First-principles data

GeRu2V (P4/mmm); r2SCAN meta-GGA; modulus of the vanadium nuclear quadrupole coupling e²Qq/h 2.69 MHz; highest NQR transition frequency for V 0.577 MHz; zz component of the Ge electric-field-gradient tensor in its principal axis system 4.92 ×10²¹ V/m²; η of the EFG at Ge 0.00; modulus of the germanium nuclear quadrupole coupling e²Qq/h 23.3 MHz; highest NQR transition frequency for Ge 3.89 MHz
hexagonal gadolinium chloride; r2SCAN meta-GGA; modulus of the chlorine nuclear quadrupole coupling e²Qq/h 10.7 MHz; highest NQR transition frequency for Cl 5.48 MHz
AgRbSTe2Zr (P21/m); r2SCAN+rVV10; modulus of the sulfur nuclear quadrupole coupling e²Qq/h 3.29 MHz; highest NQR transition frequency for S 1.65 MHz
Ag2AsScSe4 (Imma); r2SCAN meta-GGA; modulus of the arsenic nuclear quadrupole coupling e²Qq/h 14.3 MHz; highest NQR transition frequency for As 8.02 MHz